1. tetragonal HfIr$_{4}$Al$_{3}$ intermetallic (P4/mmm): r2SCAN calculated E$_{gap}$ with SO coupling 0.00 eV
2. tetragonal Mg$_{3}$TiIr$_{4}$ intermetallic (P4/mmm): r2SCAN electric field gradient V$_{zz}$ at Ti -0.35 ×10²¹ V/m², electric field gradient asymmetry η at the titanium nucleus 0.00, absolute value of the nuclear quadrupole coupling constant of titanium 2.10 MHz, highest nuclear quadrupole resonance frequency of titanium 0.450 MHz